Au5Ba8 (C2/m, No. 12) | r²SCAN | G 8 GPa | Young modulus 21 GPa
GaMg2AgTe4 (I-42m, No. 121) | r²SCAN | G 15 GPa | Young modulus 40 GPa
TiRb2O3 (Cmce, No. 64) | r²SCAN+rVV10 | G 16 GPa | Young modulus 43 GPa
Sc2NiSi (P21/m) | r²SCAN | G 56 GPa | Young modulus 142 GPa
Ti6ZnN4 (R-3m, No. 166) | r²SCAN | G 115 GPa | Young modulus 287 GPa
WIn31Te16S32 (Cm, No. 8) | r²SCAN+rVV10 | G 13 GPa | Young modulus 32 GPa
Ti3CN2 (Immm) | r²SCAN | G 208 GPa | Young modulus 502 GPa
ordered HgSe0.25S0.75 (Pmn2_1, No. 31) | r²SCAN | G 14 GPa | Young modulus 39 GPa